Computed values

cubic HfCo₂In (Fm3̄m, No. 225) / LDA / net magnetic moment μ 0.2 μ_B/atom
cubic Li₃Ga (Fm3̄m, No. 225), with the lattice vectors of Li₃Au / PBEsol / average distance an electron travels between collisions at 300 K 7.098 nm
trigonal TiWSi₂C₄ (P3m1, No. 156) / HSE06 / lowest zone-center optical phonon frequency (negative if imaginary) 76.43 1/cm
HfMo3 (P4/mmm) / PBEsol / ρ_0λ averaged over transport directions 6.652 10⁻¹⁶ Ω m² / ab-plane ρ × λ 6.609 10⁻¹⁶ Ω m² / ρ × λ parallel to the c axis 6.740 10⁻¹⁶ Ω m² / Poisson's ratio (Hill) 0.334 / isotropic aggregate V_P 5.333 km s⁻¹ / transverse elastic wave velocity in the polycrystal 2.661 km s⁻¹
rhombohedral Ti₃Mo₂ (R3̄m, No. 166), +2% isotropic strain within the (0001) plane / r2SCAN (remark: without LO-TO splitting) / highest-frequency Γ mode without LO–TO splitting 249 1/cm
tetragonal Ir₃In (I4/mmm, No. 139) / r2SCAN / volumetric mass density 18.65 g/cm^3 / average distance from each atom to its closest neighbor 2.777 Å / unit-cell parameter a 3.993 Å / lattice constant c 7.722 Å / mean distance d_avg of the 12 nearest atoms from the Ir site 2.793 Å
NaSrP (F-43m) / PBEsol / G_H 19.45 GPa / Young's modulus (Voigt–Reuss–Hill average) 49.18 GPa / elastic tensor component C11 68.86 GPa / elastic tensor component C12 17.70 GPa / elastic tensor component C44 16.18 GPa
orthorhombic CdSe (Cmc2₁, No. 36) / TASK / calculated band-gap energy 2.0 eV [lab value: CdSe (phase not stated): band gap = 1.7 eV (bulk macrocrystals)]
monoclinic Mo₅Al (P2/m, No. 10) / HSE06 / average volume per atom 15 Å^3/atom
B2 CsI, at p = 0.5 GPa / r2SCAN / unit-cell parameter a 4.557 Å / volumetric mass density 4.560 g/cm^3 / average distance from each atom to its closest neighbor 3.946 Å / distance from cesium to the closest atom in its first coordination shell 3.946 Å / first-shell Cs bond distance (max.) 3.946 Å / relative volume change -3.659 % [lab value: CsI (CsCl type (B2), Pm-3m) at ambient pressure: a = 4.56 Å (298 K); CsI (Pm-3m): density = 4.5 g/cm³ (undoped)]
trigonal SiGeSb (P3̄m1, No. 164) / HSE12s+SOC / average volume per atom 31 Å^3/atom
tetragonal MoAu₂Cu (P4mm, No. 99) / MS-PBEl (remark: doubtful: it includes the strain energy of another functional's geometry) / formation enthalpy 0.1 eV/atom